SevenNet-0 (machine-learned potential) gives MgZnGa4O8 (space group F-43m) a volume of 10.8 Å³/atom.

PET-OMat-S (machine-learned potential) gives an Al atom occupying a Ge lattice site in ordered YTiGe$_{0.5}$Si$_{0.5}$ (space group P4mm) (1 out of 4) a substitution energy of 1.50 eV.

HSEsol predicts that a (100)-oriented AgCuO surface (space group P4$_3$22) (t$_{film}$ = 8.8 Å) has a calculated smallest direct gap of 0.672 eV.

LDA predicts that AlInN$_5$Y$_3$ (space group Imm2) has a mean electron mass of 0.32 m_e.

HSE06 predicts that a nanosheet of HfSTe (remark: doubtful: the result may owe much to the strain of another method's geometry) has a calculated band gap of 0.25 eV.

PBEsol predicts that O$_8$SnZr$_3$ (space group R$\bar{3}$) has a calculated band gap of 3.32 eV.

PBE gives ordered Ge$_{0.5}$Si$_{0.5}$O$_2$ (space group P2/c) a lattice constant a of 4.252 Å, a lattice constant b of 5.248 Å and a lattice constant c of 4.673 Å.

PBE predicts that a C atom occupying a N lattice site (site 4 of 6) in Al$_3$B$_4$N$_6$P (space group Imm2) (doped with 16.7% carbon) has a density of states within about 0.4 eV of the Fermi level of 0.137 states/eV per atom.

HSE06 predicts that Cl$_2$CsISn (space group P4/mmm) (remark: doubtful: it includes the strain energy of another functional's geometry) has an energy of mixing from CsSnI3 and CsSnCl3 in the Pm-3m structure of 10.98 meV/atom.

WC predicts that N substituting for O in BiGaO3 (space group R3c) (16.7% N) has a net spin moment of the cell of 0.997 μB and a largest spin moment on one atom of 0.452 μB.

LDA predicts that a (110)-oriented titanium mononitride surface (t$_{film}$ = 9.0 Å) (remark: doubtful: it includes the strain energy of another functional's geometry) has a surface energy of 3.29 J/m2.

PBE+D3(BJ) predicts that a nanosheet of PtS$_2$Se$_4$Sn$_2$ (space group Cm) (2L) has a mean distance to the nearest neighbour of 2.546 Å, a height between the outermost atoms of 8.988 Å and a mean spacing of the layers of 5.750 Å.

optB86b-vdW gives a W atom occupying a Zr lattice site in ordered Zr$_{0.5}$Ti$_{0.5}$N (space group P3m1) (1 out of 9) a density of states within about 0.4 eV of the Fermi level of 0.338 states/eV per atom.

PBE gives a (110)-oriented B2 CoFe surface (space group Pm$\bar{3}$m) (t$_{film}$ = 7.9 Å) a work function of 4.87 eV.

PBE gives a neutral Pt vacancy (next to 1 Ge, 6 Pt and 3 Si) in Pt8GeSi3 (space group P2/m) (24-atom cell, from the pure elements) (remark: doubtful: it includes the strain energy of another functional's geometry) a defect formation energy of 1.24 eV.

r2SCANh gives the (110) facet of rutile (titania) (t$_{film}$ = 16.2 Å) a calculated band gap of 2.86 eV. As measured, bulk TiO2 (rutile, P42/mnm) has a band gap of 3.0 eV (bulk).